CH<sub>3</sub>CH<sub>2</sub>I* → CH<sub>3</sub>CHI* + H* on EtCp-precovered Ir(111) (1.9 EtCp/nm²), 1.61 nm² surface supercell by harmonic transition-state theory on r2SCAN+rVV10//rev-vdW-DF2 (remark: the same calculation in rev-vdW-DF2 missed its lab check on clean surfaces' barriers; may be too fast, as any rise to the separated fragments isn't counted; a reactant or product has no intact minimum) => base-10 logarithm of the forward reaction rate constant in s⁻¹ at 200 °C 3.7, base-10 logarithm of the forward reaction rate constant in s⁻¹ at 300 °C 5.2, base-10 logarithm of the forward reaction rate constant in s⁻¹ at 400 °C 6.3
bare C54-TiSi2(001), O atom (bonded to S, and to Ti of the surface) of intact adsorbed SO2, coverage 0.64 per nm² by RPBE ΔSCF on r2SCAN+rVV10 geometries (remark: its lab check passed, but had no case like this; the thin slab distorts; the surface is metastable, as it has a lower form; at best metastable, as a reacted form is lower) => E<sub>B</sub>(O 1s) (E<sub>F</sub> = 0, calibrated to one experimental line) 531.48 eV
amorphous HfO<sub>2</sub> film on amorphous In<sub>3</sub>GaZn<sub>2</sub>O<sub>8</sub>, Ga atom (bonded to 1 H at 1.69 Å and 3 O at 1.79 to 1.85 Å; bonded to the added H; 1.0 Å into the amorphous In3GaZn2O8 from the interface) at an O vacancy with added 2 H (charge +2; 0.4 Å into the amorphous In3GaZn2O8 from the interface) in a stack by HSE06 ΔSCF (remark: atoms' shifts narrowly missed their lab check; one small model of the interface) => E<sub>B</sub>(Ga 2p, with defect) − E<sub>B</sub>(Ga 2p, same atom without defect) 0.99 eV
gaseous BBr3(NHMe2), name: tribromo(dimethylamine)boron by ωB97X-D3(BJ) => charge on the B atom from Hirshfeld population analysis (HPA) 0.04 e, minimum Hirshfeld charge on a single Br atom -0.15 e, most positive Br net atomic charge by Hirshfeld partitioning -0.14 e, dimethylamine ligand Hirshfeld charge 0.40 e
zinc-blende gallium monoarsenide, arsenic vacancy complexed with a zinc dopant on a gallium site, charge -1, spin 1/2, about Cs symmetry, nucleus: Ga with 4 As at 2.45 to 2.46 Å, 4.15 Å from the atom with the most spin by hybrid DFT (HSE06) (remark: this charge is never the stable one; the isotropic part lacks core polarization) => Fermi contact term for ⁶⁹Ga 120 MHz, Ga-69 dipolar hyperfine constant A<sub>dip</sub> (A∥ = A<sub>iso</sub> + 2A_dip) 5.55 MHz
Ti3SiC2 in P63/mmc, interstitial Ir by PBEsol on r2SCAN geometries (remark: not checked against measurements) => Ir defect formation energy (reference: elemental bulk Ir) 0.36 eV
wurtzite ZnO in P63mc, Mo on Zn's site, net spin 0 μB at charge +4 and 1 μB at charge +3 by DFT (r2SCAN) (remark: an unsure charge correction; one charge would lose its carrier to a band; such barriers missed their lab check, and real ones can be far lower) => non-radiative electron-capture barrier by Marcus theory, starting from charge state +4 0.11 eV, classical thermal barrier for hole capture from the 1D configuration-coordinate model, starting charge state +3 0.38 eV, Marcus-theory energy barrier to hole capture, initial charge +3 0.37 eV
amorphous Ga-Zn-O with Ga:Zn = 1:2, hydroxyl's O at interstitial H (charge +1) by r2SCAN with a full core hole (remark: such values missed their lab check; a learned potential made the glass; most sites include a lasting rearrangement of the glass) => arithmetic mean of the oxygen K-edge onsets of 27 sites (defined at 0.25 Mb, 1 eV spectral broadening, energy axis calibrated with the measured ZnO peak) 533.77 eV, O K-edge XANES onset energy (minimum across 27 sites, 0.25 Mb cross-section criterion, 1 eV broadening, energy scale aligned with the measured ZnO peak) 533.27 eV, maximum O K-edge absorption onset over 27 sites (cross-section threshold 0.25 Mb, 1 eV broadening, calibrated to the measured ZnO peak) 534.28 eV, 1σ spread in the O K-edge onset energy across 27 sites 0.31 eV, average O K-edge XAS onset for the 7 atoms with 1 Ga and 1 Zn nearest neighbors (σ<sub>abs</sub> = 0.25 Mb, 1 eV broadening, calibrated against the measured peak of ZnO) 533.75 eV, average O K-edge XAS onset for the 6 atoms with 1 Ga and 2 Zn nearest neighbors (σ<sub>abs</sub> = 0.25 Mb, 1 eV broadening, calibrated against the measured peak of ZnO) 533.91 eV
tantalum disilicide in P6<sub>2</sub>22, vacancy-assisted niobium migration, at a Ta lattice site with a paired Ta vacancy, rich limits bounded by the pure elements or by spontaneously forming vacancies, no competing compounds included by PBEsol on r2SCAN geometries (remark: the same calculation in r2SCAN missed its lab check; an upper bound; diffusion in real samples may be far faster) => activation energy for diffusion including vacancy formation in the tantalum-rich limit 8.85 eV, activation energy for diffusion including vacancy formation in the silicon-rich limit 7.10 eV
interstitial N near the interface of amorphous Al2O3 on amorphous InGaZnO4, 1.1 Å into the amorphous InGaZnO4 from interface 1, bonded to 1 Ga + 2 O at charge +3, bonded to 1 Al + 1 Ga + 1 O + 1 Zn at charge -1 by hybrid DFT (HSE06) (remark: one site in one model; a metastable level; the glass itself may hold the carrier; a lower electronic state wasn't relaxed; this method missed its lab check) => E<sub>t</sub> − E<sub>v</sub> (+2/+1), a-InGaZnO<sub>4</sub> 1.83 eV, E<sub>c</sub> − E(+2/+1), amorphous InGaZnO<sub>4</sub> 0.80 eV, E<sub>t</sub> − E<sub>v</sub> (+2/+1), a-Al<sub>2</sub>O<sub>3</sub> 1.43 eV, E<sub>c</sub> − E(+2/+1), amorphous Al<sub>2</sub>O<sub>3</sub> 4.01 eV
magnesium monoxide in Fm-3m, oxygen vacancy complexed with a titanium dopant on a magnesium site, charge 0, spin 1, about C4v symmetry, nucleus: Mg with 6 O at 2.09 to 2.11 Å, 3.07 Å from the atom with the most spin, mean of 4 alike by PBEsol on HSE06 geometries => ²⁵Mg NQCC -0.29 MHz, Voronoi spin population of the atom 0.005 electrons
zero-bias MIM junction of FE HfO<sub>2</sub>(001) (Pca2_1) with Mo(110) on both sides, t = 8 cation planes, Mo (bcc) strained to film, abrupt, single-domain, P relative to Fm-3m fluorite by r2SCAN+rVV10 (remark: this method missed its lab check; includes any change in the interface's bonding) => ΔΦ<sub>B</sub> for electrons (P away from electrode − P toward electrode) -0.44 eV, λ<sub>eff</sub> of the electrode/film interface -0.033 Å